DFT results

Calculations on Co2ZnSn (Fm-3m, no. 225) with r²SCAN yield a D(E_F) of 0.40 per eV per atom.
Calculations on MnRu (Pm-3m, no. 221) with r²SCAN yield a D(E_F) of 0.49 per eV per atom.
With r²SCAN, we obtain for Ti6Nb2Pd (P-1) a D(E_F) of 1.23 per eV per atom.
With r²SCAN, we obtain for Hf2NiRh (P21/m, no. 11) a D(E_F) of 0.61 per eV per atom.
Calculations on Mg2Ga (P-62c, no. 190) with r²SCAN yield a D(E_F) of 0.29 per eV per atom.
With r²SCAN, we obtain for Y3Mg3CuZn2 (P-62m) a D(E_F) of 0.79 per eV per atom.
With r²SCAN, we obtain for Cu2Zn7Ga2 (C2/m, no. 12) a D(E_F) of 0.26 per eV per atom.
With r²SCAN, we obtain for V3Fe (P4/mmm, no. 123) a D(E_F) of 0.69 per eV per atom.
Calculations on Rh5Ir4 (I4/mmm) with r²SCAN yield a D(E_F) of 0.95 per eV per atom.
Calculations on Ca2Zn3Al5 (Ibam) with r²SCAN yield a D(E_F) of 0.30 per eV per atom.
Calculations on Sr4Ag5Zn2 (P2/m, no. 10) with r²SCAN yield a D(E_F) of 0.47 per eV per atom.
Calculations on Sc3CuZn3 (Imm2) with r²SCAN yield a D(E_F) of 0.69 per eV per atom.
Calculations on ScNb2Al (P4/mmm) with r²SCAN yield a D(E_F) of 0.60 per eV per atom.
Calculations on ZrInAl2 (P4/mmm, no. 123) with r²SCAN yield a D(E_F) of 0.51 per eV per atom.
With r²SCAN, we obtain for Ba2Pd4SnAs3 (P-4m2) a D(E_F) of 0.54 per eV per atom.
With r²SCAN, we obtain for NiIrS4 (P21/c, no. 14) a D(E_F) of 0.16 per eV per atom.
Calculations on CaMn2Ga9 (P6/mmm, no. 191) with r²SCAN yield a D(E_F) of 0.36 per eV per atom.
Calculations on Ti6NbRh5 (Immm, no. 71) with r²SCAN yield a D(E_F) of 0.59 per eV per atom.
With r²SCAN, we obtain for Y2CoGe6 (Amm2) a D(E_F) of 0.43 per eV per atom.
Calculations on BaSrRhO3 (C2/m, no. 12) with r²SCAN yield a D(E_F) of 0.16 per eV per atom.
Calculations on Sr2Zn2Ga (C2/c, no. 15) with r²SCAN yield a D(E_F) of 0.48 per eV per atom.
With r²SCAN, we obtain for SrAu3 (Pmmm, no. 47) a D(E_F) of 0.24 per eV per atom.
Calculations on YPd4AuAl2 (I4/mmm, no. 139) with r²SCAN yield a D(E_F) of 0.21 per eV per atom.
Calculations on Sr3IrZn3 (C2/m, no. 12) with r²SCAN yield a D(E_F) of 0.58 per eV per atom.
With r²SCAN, we obtain for nickel subsulfide (P-421m, no. 113) a D(E_F) of 0.67 per eV per atom.
With r²SCAN, we obtain for In12Sn3Sb (P4/mmm, no. 123) a D(E_F) of 0.45 per eV per atom.
With r²SCAN, we obtain for Rh3AuB (R-3m, no. 166) a D(E_F) of 0.81 per eV per atom.
With r²SCAN, we obtain for PdAu2Bi2 (C2/m, no. 12) a D(E_F) of 0.45 per eV per atom.
With r²SCAN, we obtain for ScZr5Ru4 (P4/mmm, no. 123) a D(E_F) of 0.45 per eV per atom.
With r²SCAN, we obtain for Na2CdSn (P63/mmc, no. 194) a D(E_F) of 0.059 per eV per atom.
With r²SCAN, we obtain for hexagonal close-packed rhenium a D(E_F) of 0.71 per eV per atom.
Calculations on CrNbTe5 (P21/m) with r2SCAN+rVV10 yield a D(E_F) of 0.16 per eV per atom.